Formula & Case & Functional & Result \\
\hline
Ag in place of one Al atom 4.7 Å below the Al-terminated θ-CuAl2(001) surface & - & rev-vdW-DF2 & Ag z-coordinate relative to the top atoms of the clean slab (positive towards vacuum) -4.67 Å; off-site displacement of Ag 0.16 Å; nearest Ag–Al separation 2.66 Å; nearest Ag–Cu separation 2.68 Å; AIM atomic charge q_Ag -0.66 e; maximum displacement of the host atoms 0.10 Å \\
Ag in place of one Si atom in the top plane of the Si-terminated MnP-type RhSi(011) surface & axes b < a < c & rev-vdW-DF2 & Ag z-coordinate relative to the top atoms of the clean slab (positive towards vacuum) 0.71 Å; off-site displacement of Ag 0.71 Å; nearest Ag–Rh separation 2.72 Å; nearest Ag–Si separation 2.81 Å; AIM atomic charge q_Ag 0.04 e; maximum displacement of the host atoms 0.15 Å \\
Ag_Al in Al₃Ti(110) (Al termination, depth 4.0 Å) & - & rev-vdW-DF2 & Ag z-coordinate relative to the top atoms of the clean slab (positive towards vacuum) -3.88 Å; off-site displacement of Ag 0.08 Å; nearest Ag–Ti separation 2.81 Å; nearest Ag–Al separation 2.81 Å; AIM atomic charge q_Ag -1.15 e; maximum displacement of the host atoms 0.18 Å \\
single Ag_Si defect 4.4 Å beneath the Si-terminated t-WSi₂(112) surface & - & rev-vdW-DF2 & Ag z-coordinate relative to the top atoms of the clean slab (positive towards vacuum) -4.35 Å; off-site displacement of Ag 0.08 Å; nearest Ag–Si separation 2.59 Å; nearest Ag–W separation 2.70 Å; AIM atomic charge q_Ag -0.41 e; maximum displacement of the host atoms 0.32 Å \\